{"formula": "ruthenium tetraoxide", "sg": "C2/c, #15", "xc": "r2SCAN+D3(BJ)", "remark": "doubtful", "avg. NN distance rNN [Å]": 1.688, "shortest bond length from O to its first coordination sphere [Å]": 1.688, "d_max from O to its first coordination shell [Å]": 1.689}
{"formula": "GeSi3C3Sn", "sg": "R3m", "case": "+1% uniaxial strain along [1-100], other dimensions held", "xc": "PBEsol", "avg. NN distance rNN [Å]": 1.985, "shortest bond length from Sn to its first coordination sphere [Å]": 2.107, "d_max from Sn to its first coordination shell [Å]": 2.232}
{"formula": "InAlO₃", "sg": "P6₃/mmc, #194", "case": "on the lattice of InGaO3", "xc": "PBE", "avg. NN distance rNN [Å]": 2.000, "mean distance d_avg of the 5 nearest atoms from the Al site [Å]": 1.942}
{"formula": "Cu₃CTe", "sg": "Pmmm, #47", "case": "on the lattice of Cu3CSe", "xc": "PBE", "avg. NN distance rNN [Å]": 2.095, "mean distance d_avg of the 6 nearest atoms from the Te site [Å]": 2.716}
{"formula": "Pb2Sn2S2TeSe", "sg": "Pmm2", "case": "+3% biaxial strain in the (001) plane, other dimensions held", "xc": "PBE", "avg. NN distance rNN [Å]": 2.940, "shortest bond length from Se to its first coordination sphere [Å]": 3.063, "d_max from Se to its first coordination shell [Å]": 3.185}
{"formula": "ordered In₀.₂Ga₀.₄Al₀.₄N", "sg": "R3m, #160", "case": "+3% uniaxial strain along [1-100], other dimensions held", "xc": "PBEsol", "avg. NN distance rNN [Å]": 1.944, "shortest bond length from Al to its first coordination sphere [Å]": 1.872, "d_max from Al to its first coordination shell [Å]": 1.984}
{"formula": "RuCo₂NiSi₄", "sg": "R3̄m, #166", "case": "-3.6% uniaxial strain along [11-20], other dimensions held", "xc": "PBE", "avg. NN distance rNN [Å]": 2.372, "shortest bond length from Si to its first coordination sphere [Å]": 2.351, "d_max from Si to its first coordination shell [Å]": 2.961}
{"formula": "Hg₂P₃Cl", "sg": "C2/c, #15", "case": "+1.6% uniaxial strain along [100], other dimensions held", "xc": "PBEsol", "avg. NN distance rNN [Å]": 2.423, "shortest bond length from Hg to its first coordination sphere [Å]": 2.471, "d_max from Hg to its first coordination shell [Å]": 2.483}